Computed values

6H-SZn, mercury at the zinc position (HgZn) (site 1 of 3), dopant: Hg, 16.7% by TASK -> calculated widest band gap in the vicinity of the Fermi level 2.177 eV, calculated ε(lowest unoccupied) − ε(highest occupied) 2.177 eV [experimental value: undoped SZn (6H, P63mc): band gap 3.84 eV]
(110) AuCuSi surface [F4̄3m, cubic], t_film = 6.1 Å by SevenNet-0 (machine-learned potential) -> surface energy γ 0.63 J/m2
H₄MgSr [Cmc2₁, orthorhombic], potassium at the strontium position (KSr), dopant: K, 8.33% by r²SCAN -> lattice parameter a 3.974 Å, length of lattice vector b 13.47 Å, length of lattice vector c 5.560 Å, mean dopant–neighbour distance over the 10 closest atoms 2.768 Å, atomic volume change ΔΩ/Ω_0 0.053 %
(100) Cr₃Pd₇ surface [C2/m, monoclinic], t_film = 13.5 Å by PBEsol (remark: not the ground state) -> magnetic moment per atom 0.93 μ_B/atom
AgAl₅ [P4/mmm, tetragonal] by LDA -> near-Fermi-level density of states (DOS, window half-width ≈ 0.4 eV) 0.373 states/eV per atom
La3Ni2Ge2 [Immm] by LDA (remark: doubtful: it includes the strain energy of another functional's geometry) -> E_form -0.63 eV/atom
TeTi₃ [Pm3̄n, cubic] by HSE06 -> E_form -0.37 eV/atom
CaPtSb [Pnma], Bi substituting for Sb, 1 in 8 by r²SCAN -> ΔE_sub 0.67 eV
ordered CdPtSi₀.₅Ge₀.₅ [Pmc2₁, orthorhombic] by WC -> near-Fermi-level density of states (DOS, window half-width ≈ 0.4 eV) 0.330 states/eV per atom
ordered HfTe₀.₅S₁.₅ [P3̄m1, trigonal] by r2SCAN+D3(BJ) -> volume 25.0 Å^3/atom
Cd₆HgSeTe₆ [R3m, rhombohedral], antimony at the tellurium position (SbTe) (site 4 of 6), 1 out of 18 by LDA (remark: doubtful: it includes the strain energy of another functional's geometry) -> ΔE_sub 1.14 eV
Nb4ZnSi [P4/mcc], neutral Zn-on-Si antisite, 24-atom cell, from the pure elements by PET-OMAD-S (machine-learned potential) -> formation energy E_f 1.91 eV
(101) AgZnZr₄ surface [P4/mmm, tetragonal], t_film = 9.4 Å by BEEF-vdW (remark: doubtful: it includes the strain energy of another functional's geometry) -> surface energy γ 1.75 J/m2
Al₃CrLa₂ [P6₃/mmc, hexagonal] by PBEsol+SOC -> magnetic moment per atom 0.51 μ_B/atom
C₃HfTaV [P3m1, trigonal], neutral tantalum-on-vanadium antisite (Ta_V) (site 2 of 2), cell size N_atoms = 48 by TM -> near-Fermi-level density of states (DOS, window half-width ≈ 0.4 eV) 0.337 states/eV per atom
Cs4Al4AsTe7 [P1], close pair by HSE12s (remark: doubtful: it includes the strain energy of another functional's geometry) -> pair interaction energy (negative = attractive) -0.615 eV